DFT results

We ran r²SCAN+rVV10 on Tl<sub>4</sub>SnSe<sub>4</sub> [P2<sub>1</sub>/c, monoclinic] and found that its net spin moment is 0.00 μ_B/atom.
When Sr4SnN4 [P-1] is calculated with r²SCAN+U, the crystal density is 5.01 g/cm3 and the energy relative to competing phases is 30 meV/atom.
When Ce<sub>2</sub>ThO<sub>6</sub> [Immm, orthorhombic] is calculated with r2SCAN, the incompressibility is 193 GPa.
When the (201) surface of TaNb3C4 [Cmmm] is calculated with r2SCAN, the electron work function is 3.61 eV.
When PbSiO<sub>3</sub> [R-3, rhombohedral] is calculated with Boltzmann equation in r²SCAN+rVV10, the relative coherence contribution to the lattice thermal conductivity at room temperature (BTE, r2SCAN) is 2.33 %, the r2SCAN BTE mode-averaged phonon linewidth normalized by frequency at room temperature is 1.10 % and the mean κ<sub>lat</sub> at room temperature obtained by solving the phonon Boltzmann equation with r2SCAN force constants is 14.62 W m-1 K-1.
We ran r²SCANh on ordered AgIn<sub>0.5</sub>Ga<sub>0.5</sub>O<sub>2</sub> [C2/m, monoclinic] and found that its computed direct band gap is 2.08 eV, its computed band gap including spin-orbit coupling is 1.62 eV, its crystal density is 7.28 g/cm3 and its energy relative to competing phases is 29 meV/atom.
We ran r²SCAN+rVV10 on AgGa<sub>2</sub>AsSe<sub>2</sub> [I-4m2, tetragonal] and found that its formation energy per atom is -0.46 eV atom⁻¹.
When Sc<sub>2</sub>SiI<sub>2</sub> [R-3m, rhombohedral] is calculated with HSE06, the computed direct band gap is 1.09 eV.
When α-ZnP2O6 [C2/c] is calculated with r2SCAN, the r2SCAN-BTE phonon thermal conductivity at room temperature, maximised over all directions is 7.78 W m-1 K-1.
When KAgCO<sub>3</sub> [Ibca, orthorhombic] is calculated with HSE06, the computed direct band gap is 3.84 eV.
When CdBeS2 [Pna21] is calculated with a fit to the RPA's screening (on r²SCAN's bands), the inverse screening length μ is 1.29 Å⁻¹.
We ran r2SCAN on Zr8GeSi7 [P-1] and found that its incompressibility is 147 GPa.